Calculated properties

| crystal | symmetry | system | theory | mean nearest-neighbour (NN) spacing [Å] | distance between the top and bottom atomic planes of the slab [Å] | shortest interatomic distance [Å] |
|---|---|---|---|---|---|---|
| potassium bismuth telluride KBiTe2 | R-3m, #166 | (11-20) slab, slab thickness = 6.8 Å | HSE | 3.187 | 5.268 | 2.993 |
| cesium copper gold chloride Cs2CuAuCl6 | I4/mmm, #139 | (100) slab, slab thickness = 14.2 Å | HSE | 2.529 | 14.52 | 2.126 |
| (100)-oriented intermetallic Pd2In surface | Pnma, #62 | slab thickness = 5.6 Å | r²SCAN | 2.707 | 4.271 | 2.659 |
| (110)-oriented K3BAs2 surface | C2/c, #15 | slab thickness = 19.0 Å | HSE | 2.520 | 17.42 | 1.861 |